First-principles data

the gas-phase dissociative electron attachment e⁻ + Ru(CO)2(PMe3) → Ru(CO)2⁻ + PMe3 was studied in PBE0-D3(BJ)//ωB97X-D3(BJ) (remark: not checked against measurements), where its thermochemical threshold energy at 0 K equals 0.61 eV.
Within PBE0-D3(BJ)//ωB97X-D3(BJ), the gas-phase dissociative ionization e⁻ + CpH → Cp⁺ + H + 2 e⁻ (parent molecule: cyclopentadiene) is found to have a thermochemical threshold energy at 0 K of 11.56 eV.
the gas-phase dissociative ionization e⁻ + PbOF2 → PbOF⁺ + F + 2 e⁻ was studied in r²SCAN-D4//ωB97X-D3(BJ) (remark: not checked against measurements; a ground state's spin is unsure), where its thermochemical threshold energy at 0 K equals 12.22 eV.
the gas-phase ion-pair formation e⁻ + Mg(NH2)(OiPr) → Mg(OiPr)⁺ (rearranged) + NH2⁻ + e⁻ was studied in PBE0-D3(BJ)//ωB97X-D3(BJ) (remark: not checked against measurements), where its thermochemical threshold energy at 0 K equals 9.96 eV.
Within r²SCAN-D4//ωB97X-D3(BJ), the reaction SiBr3(g) + e⁻ → SiBr2⁻(g) + Br(g) (remark: not checked against measurements) is found to have a thermochemical threshold energy at 0 K of 0.90 eV.
Within ωB97M-V//ωB97X-D3(BJ), the gas-phase dissociative ionization e⁻ + Ru(CO)3(PMe3) → Ru(CO)3 + PMe3⁺ + 2 e⁻ (remark: not checked against measurements) is found to have a thermochemical threshold energy at 0 K of 9.84 eV.
the gas-phase ion-pair formation e⁻ + SiH2(OSiMe3) → SiH(OSiMe3)⁺ + H⁻ + e⁻ was studied in CCSD(T)//ωB97X-D3(BJ) (remark: not checked against measurements), where its thermochemical threshold energy at 0 K equals 9.72 eV.
Within r²SCAN-D4//ωB97X-D3(BJ), the gas-phase ion-pair formation e⁻ + ZrMeCl → ZrCl⁺ + CH3⁻ + e⁻ (remark: not checked against measurements; a ground state's spin is unsure) is found to have a thermochemical threshold energy at 0 K of 9.69 eV.
the gas-phase ion-pair formation e⁻ + GaMe2(O2CH) → GaMe(O2CH)⁺ + CH3⁻ + e⁻ was studied in CCSD(T)//ωB97X-D3(BJ) (remark: not checked against measurements), where its thermochemical threshold energy at 0 K equals 10.01 eV.
gas-phase dissociative attachment (e + SeBr(NH2) → NH2 + SeBr⁻) was studied in ωB97M-V//ωB97X-D3(BJ) (remark: not checked against measurements), where its thermochemical threshold energy at 0 K equals 0.10 eV.
Within r²SCAN-D4//ωB97X-D3(BJ), the gas-phase dissociative ionization e⁻ + SnH2(NMe3) → SnH(NMe3) + H⁺ + 2 e⁻ (remark: not checked against measurements) is found to have a thermochemical threshold energy at 0 K of 16.30 eV.
Within PBE0-D3(BJ)//ωB97X-D3(BJ), the loss of H⁻ from AsH2(NCO) on gas-phase electron attachment to leave neutral AsH(NCO) (remark: not checked against measurements) is found to have a thermochemical threshold energy at 0 K of 2.24 eV.
Within B2GP-PLYP-D3(BJ)//ωB97X-D3(BJ), the gas-phase reaction of In(CF3) with a free electron to produce In and the CF3⁻ anion (remark: not checked against measurements) is found to have a thermochemical threshold energy at 0 K of 0.77 eV.
I⁻ formation from gaseous NI2 by electron-induced ion-pair dissociation, leaving NI⁺ was studied in PBE0-D3(BJ)//ωB97X-D3(BJ) (remark: not checked against measurements), where its thermochemical threshold energy at 0 K equals 8.25 eV.
Within r²SCAN-D4//ωB97X-D3(BJ), the process TiCl3(OCH2CF3)(g) + e⁻ → TiCl3(g) + OCH2CF3⁺(g, rearranged) + 2e⁻ (remark: not checked against measurements) is found to have a thermochemical threshold energy at 0 K of 12.07 eV.
Within r²SCAN-D4//ωB97X-D3(BJ), e + RhH(CO)2 → CO + RhH(CO)+ + 2e (dissociative ionization, gas phase) (remark: not checked against measurements) is found to have a thermochemical threshold energy at 0 K of 10.14 eV.
Within B2GP-PLYP-D3(BJ)//ωB97X-D3(BJ), the gas-phase dissociative electron attachment e⁻ + CFClI → CClI⁻ + F (remark: not checked against measurements) is found to have a thermochemical threshold energy at 0 K of 2.30 eV.
Within CCSD(T)//ωB97X-D3(BJ), the appearance of Rh⁺ from gas-phase RhI under electron impact (co-products: I + 2 e⁻) (remark: not checked against measurements; includes a large, rough spin-orbit shift; an atom's spin-orbit lowering may be too small) is found to have a thermochemical threshold energy at 0 K of 10.01 eV.
the gas-phase dissociative electron attachment e⁻ + TaCl2(OEt) → TaCl2⁻ + OEt was studied in r²SCAN-D4//ωB97X-D3(BJ) (remark: not checked against measurements; a ground state's spin is unsure; a structure keeps a stray imaginary mode), where its thermochemical threshold energy at 0 K equals 3.73 eV.
Within r²SCAN-D4//ωB97X-D3(BJ), the gas-phase ion-pair formation e⁻ + SbO2Br → SbOBr⁺ + O⁻ + e⁻ (remark: not checked against measurements) is found to have a thermochemical threshold energy at 0 K of 10.58 eV.
Within CCSD(T)//ωB97X-D3(BJ), the gas-phase dissociative ionization e⁻ + Ru(PH3) → Ru + PH3⁺ + 2 e⁻ (remark: not checked against measurements; a species has a lower, rearranged form; an atom's spin-orbit lowering may be too small) is found to have a thermochemical threshold energy at 0 K of 10.96 eV.
the electron-impact fragmentation of Mo(CO)(NO) gas into the positive ion Mo(CO)⁺ and the negative ion NO⁻ was studied in CCSD(T)//ωB97X-D3(BJ) (remark: not checked against measurements; some of this molecule's thresholds have a large triples correction; a ground state's spin is unsure; spin-contaminated), where its thermochemical threshold energy at 0 K equals 9.33 eV.
the gas-phase dissociative electron attachment e⁻ + MoCpH → MoCp⁻ + H was studied in r²SCAN-D4//ωB97X-D3(BJ) (remark: not checked against measurements; a ground state's spin is unsure), where its thermochemical threshold energy at 0 K equals 1.92 eV.
Within PBE0-D3(BJ)//ωB97X-D3(BJ), the gas-phase dissociative ionization e⁻ + SnMe3(NCO) → SnMe2(NCO) + CH3⁺ + 2 e⁻ (remark: not checked against measurements) is found to have a thermochemical threshold energy at 0 K of 12.85 eV.